Calculated properties

HSE06-D3(BJ)//r²SCAN+rVV10 predicts that the etch step (*N)SiF3 + HF(g) + HF(g) → *NH + HF(g) + SiF4(g) (HF breaking the last Si-N back bond, with a second HF as the proton's relay; once the site has reacted with 2 HF; the site also has a dative bond) on Si3N4(0001) (β phase) covered by NH2 at 6.0 per nm² and NH at 6.0 per nm² (1.50 nm² cell) (remark: not checked against measurements; a proton is already shared or passed in the adsorbed state; other bonds change too; the reference surface relaxed to a lower form) has a co-adsorption energy of both molecules before reaction (negative if bound) of -1.51 eV.
r²SCAN+rVV10 predicts that the etch step (*O)3SiCl + HF(g) + HF(g) → (*O)2SiClF + *OH + HF(g) (HF breaking the Si-O back bond, with a second HF as the proton's relay) on Cl-terminated α-cristobalite SiO2(101) (4.9 Cl nm⁻²) (1.63 nm² cell) (remark: not checked against measurements; a better way to the gas may need less) has a desorption energy of the gaseous product of 0.21 eV.
RPBE on r²SCAN geometries gives an interstitial Cu atom in rhodium monosilicide (Pnma) (remark: not checked against measurements) a solution energy (against bulk Cu) of 1.94 eV.
ωB97M-V/SMD//B3LYP-D4 with 12 explicit outer waters and a learned potential's vibrations gives the aqueous conversion of [Ce(C6H5O7)(OH)(H2O)4] (square antiprismatic, singlet, ligand bound by 1 alcohol O and 2 carboxyl O, protonated at carboxyl O) to [Ce(C6H5O7)(OH)(H2O)4] (dodecahedral, singlet, ligand bound by 1 alcohol O and 2 carboxyl O, protonated at carboxyl O) (ligand, in any protonation state: citrate) (remark: not checked against measurements; unsure by about 10 kJ/mol) a standard Gibbs energy change at 25 °C of 37.0 kJ/mol.
r²SCAN+rVV10 gives initially clean Rh(100) after adsorption of 3.5 F atoms per nm² (1.15 nm² cell) (remark: its electronic state is in doubt) a mean Bader charge before the modification (surface Rh bonded to 1 F of the added atoms) of -0.04 e, a mean Bader charge after the modification (surface Rh bonded to 1 F of the added atoms) of 0.24 e, a mean length of the intact back bonds to Rh before the modification (surface Rh bonded to 1 F of the added atoms) of 2.650 Å and a mean length of the intact back bonds to Rh after the modification (surface Rh bonded to 1 F of the added atoms) of 2.676 Å.
rev-vdW-DF2 on r²SCAN+rVV10 geometries predicts that one Na atom on free-standing graphene with a single C vacancy, at 4% biaxial tension (remark: not checked against measurements) has a barrier to pass through the sheet from where it lands of 4.12 eV.
hybrid DFT (HSE06) gives interstitial H in amorphous In-Zn-O with an In/Zn atomic ratio of 1/1 (162-atom sample no. 5, Fermi level at the conduction band minimum, against ½H2) (remark: a learned potential made the glass; not checked against measurements; includes a lasting rearrangement of the glass) a formation energy at the most stable site (charge -1, as a hydroxyl beside two trapped electrons) of 0.31 eV.
RPBE//rev-vdW-DF2 gives the step Ru(acac)2(CO)2* → Ru(acac)(CO)2* + acac* on an Ru(10-15) slab carrying 10.6 preadsorbed B per nm² (1.69 nm² cell, acac: acetylacetonate) (remark: the barrier may be too high, as the path starts above the reactants' lowest state; the surface itself rearranges; the search may have missed a lower arrangement of the layer; DFT didn't follow the whole path) an energy of the transition state relative to the gas-phase reactant of 0.90 eV.
ωB97M-V/C-PCM//B3LYP-D4 gives Si–C bond cleavage in the SiC or SiCO cluster model Si(OH)2F-CH2SiH3 by H3PO4 in aqueous solution (3 further explicit waters, etchant at 1 mol/L, associative path) (remark: this method missed its lab check) a Gibbs energy barrier at 25 °C (largest rise from the reactants or any minimum reached first) of 159.8 kJ/mol and a log10 of the Eyring rate per bond in s⁻¹ (25 °C, 1 mol/L of etchant) of -15.2.
hybrid DFT (HSE06) gives substitutional Al on the Sn site in rutile tin(IV) oxide (P4_2/mnm) (remark: not converged with the cell's size; the carriers may be the host's own; a charge may not be stable; the host's gap may be too narrow; not checked against measurements) a transition level above valence band (+3/0) of 0.67 eV and a transition level below conduction band (+3/0) of 2.19 eV.
DFT (r2SCAN) gives an O atom (bonded to 3 Ga; 2.96 Å from the defect) at an O vacancy holding two H (charge +2; as one H on metal and a hydroxyl; the missing O was bonded to 2 Ga and 1 Zn; nearest metals Ga at 1.8 Å, Ga at 1.9 Å, Zn at 3.2 Å, Ga at 3.4 Å and Ga at 3.5 Å) in gallium zinc oxide (amorphous, 2 Ga per 1 Zn) (remark: such values missed their lab check; a learned potential made the glass) a quadrupole coupling C_Q of ¹⁷O of 4.57 MHz and a field-gradient asymmetry η of 0.53.
DFT (r2SCAN) predicts that an ordered alloy formed by replacing 1 out of every 8 P atoms with N in indium monophosphide (F-43m) (neutral In8P7N cell of symmetry F-43m, in tension along [111], other stresses relaxed) (remark: past the peak, where the crystal may have given way) has a true tensile stress (at 10.3% tensile strain) of 7.21 GPa.
r²SCAN ΔSCF on r²SCAN+rVV10 geometries predicts that a surface O atom (bonded to H, Ga and In, and to Ga of the adsorbate; donating an H bond to O; 2.0 Å below the adsorbate-free surface's top heavy atom) beside the adsorbed product of the step O-H* + O-GaMe2* → (O)2GaMe* + CH4 (earlier: GaMe3 binds at O-H and loses Me as CH4) on non-crystalline InGaZnO4 carrying 6.9 OH per nm² of surface (coverage 0.86 per nm²) (remark: its lab check passed, but had no case like this; one small patch, and a learned potential made the glass; the surface is metastable, as it has a lower form; the product may have lower forms) has a core-level O 1s binding energy (from the vacuum level of the adsorbate-free surface, calibrated to one measured line) of 536.16 eV, a core-level O 1s binding-energy shift (relative to the substrate's own line) of 1.61 eV, an initial-state part of the O 1s shift (relative to the substrate's own line) of 0.79 eV and a final-state (screening) part of the O 1s shift (relative to the substrate's own line) of 0.82 eV.
DD-RSH-CAM gives substitutional Br on the As site in CuAu-ordered GaAlAs2 (P-4m2) (an ordered alloy) (remark: a charge may not be stable) an emission width at 300 K (hole capture at charge +1) of 0.38 eV.
RPBE predicts that a single Cu adatom on Al(111) with Cu in a quarter of its top layer (remark: the same calculation in r2SCAN+rVV10 missed its lab check on metal adatoms; the adatom is partly embedded, or the surface buckles under it; the added element's arrangement is assumed) has an adsorption energy from the free atom (negative if bound) of -2.778 eV.
DFT (r2SCAN) predicts that a defect pair of an O vacancy and substitutional Ti on the Hf site in baddeleyite-type hafnium dioxide (on the O site with 3 Hf neighbours at a mean 2.08 Å, net spin 1 μB at charge +1 and 2 μB at charge 0) (remark: the spin is unsure; such barriers missed their lab check, and real ones can be far lower) has a Marcus capture barrier (electron capture at charge +1) of 0.02 eV.
transition-state theory with Eckart tunneling on r²SCAN-D4//ωB97X-D3(BJ) gives the gas-phase ligand exchange TiHCpCl2 + SiH4 → TiH2CpCl + SiH3Cl (remark: not checked against measurements) a log10 of the rate constant in cm³ molecule⁻¹ s⁻¹ (100 °C, high-pressure limit) of -26.1, a log10 of the rate constant in cm³ molecule⁻¹ s⁻¹ (200 °C, high-pressure limit) of -23.5, a log10 of the rate constant in cm³ molecule⁻¹ s⁻¹ (300 °C, high-pressure limit) of -21.8 and a log10 of the rate constant in cm³ molecule⁻¹ s⁻¹ (400 °C, high-pressure limit) of -20.5.
r²SCAN+rVV10 predicts that Hf0.5Zr0.5O2:(Sr,Nb) in the polar Pca2₁ phase, on 6.25% and 12.5% of cation sites respectively (stress-free, one quasi-random Hf13Zr13Nb4Sr2O64 cell) (remark: not checked against measurements) has a lattice constant a of 5.267 Å, a lattice constant b of 5.052 Å and a lattice constant c of 5.106 Å.
ωB97M-V/SMD//B3LYP-D4 predicts that the aqueous cleavage of the Si-O bond of Si(OH)3-OB(OH)2 (a cluster model of borosilicate glass) by HF with H3PO4 (3 further explicit waters, etchant at 1 mol/L, its parts already together, associative path) (remark: this method missed its lab check) has a Gibbs energy barrier at 25 °C (largest rise from the reactants or any minimum reached first) of 63.9 kJ/mol and a log10 of the Eyring rate per bond in s⁻¹ (25 °C, 1 mol/L of preassociated etchant) of 1.6.
HSE06 on r²SCAN geometries gives an O atom (bonded to 2 In, 1 Ga and 1 Zn; to 1 In, 1 Ga and 1 Zn without the defect; 3.80 Å from the defect) at interstitial H (charge -1; as a hydroxyl; nearest metals Zn at 2.4 Å, In at 2.6 Å, In at 2.7 Å, Ga at 2.9 Å and Zn at 2.9 Å) in amorphous In-Ga-Zn-O (In:Ga:Zn = 1:1:2) (remark: such values missed their lab check; a learned potential made the glass; it may ionize in a larger cell; metals trap two of the electrons, and in HSE06 such forms are almost never as stable as charge +1; includes a lasting rearrangement of the glass) a quadrupole coupling C_Q of ¹⁷O of 3.07 MHz.
r²SCAN ΔSCF on r²SCAN+rVV10 geometries gives a Si atom (bonded to 4 O, and to N of the surface) of intact adsorbed Si(OEt)4 on pristine TiN (100) facet (coverage 0.86 per nm²) (remark: not checked against measurements; the hole is probably overscreened in this small cell) a core-level Si 2p3/2 binding-energy shift (relative to Si bonded to 4 O in gaseous Si(OEt)4, after adding the adsorbate-free surface's work function) of -1.64 eV and a final-state (screening) part of the Si 2p3/2 shift (relative to Si bonded to 4 O in gaseous Si(OEt)4, after adding the adsorbate-free surface's work function) of -2.59 eV.
ωB97M-V/C-PCM//B3LYP-D4 predicts that water-mediated cleavage of the Si-O bond of Si(CH2NH2)(OH)2-OSiH3 in the aqueous phase (cluster stand-in for a low-k film or silane monolayer) (3 further explicit waters, in pure water, associative path) (remark: this method missed its lab check) has a Gibbs energy of the reactant complex relative to the separated reactants (25 °C) of 2.7 kJ/mol, a Gibbs energy of the first transition state relative to the separated reactants (Si-O forms and H transfer, 25 °C) of 52.0 kJ/mol, a Gibbs energy of the intermediate relative to the separated reactants (adduct, 25 °C) of 18.8 kJ/mol, a Gibbs energy of the second transition state relative to the separated reactants (Si-O breaks, 25 °C) of 47.7 kJ/mol and a Gibbs energy of the product complex relative to the separated reactants (25 °C) of 6.6 kJ/mol.
PBEsol ΔSCF on r²SCAN+rVV10 geometries gives a Co atom (in C5H5Co; bonded to 5 C, and to 4 Mo of the surface) of the adsorbed product of the step CoCp2 → Co(C5H5)* + C5H5* on bare Mo(110) (coverage 0.89 per nm²) (remark: not checked against measurements; the product may have lower forms; less sure for a transition metal in a compound) a core-level Co 2p3/2 binding-energy shift (relative to Co bonded to 7 C in gaseous CoCp(CO)2, after adding the adsorbate-free surface's work function) of -3.06 eV.
DFT (r2SCAN) predicts that a defect pair of substitutional Mg on the Ga site and substitutional Cd on the Ga site in gallium mononitride (net spin 1 μB at charge -1 and 0 μB at charge -2) (remark: the pair isn't bound at some charges; such barriers missed their lab check, and real ones can be far lower) has a classical capture barrier from the configuration-coordinate curves (electron capture at charge -1) of 0.76 eV, a Marcus capture barrier (electron capture at charge -1) of 1.34 eV and a Marcus capture barrier (hole capture at charge -2) of 0.16 eV.